* BaPbCdO2Br2 in Cm: SevenNet-l3i5 (machine-learned potential) (remark: without LO-TO splitting) highest phonon wavenumber at q = 0 (without LO–TO splitting) 476 cm-1
* Cd6Te5Se in #8, ε_biax = +0.75% in the (010) plane: r2SCAN theoretical band gap Eg 0.91 eV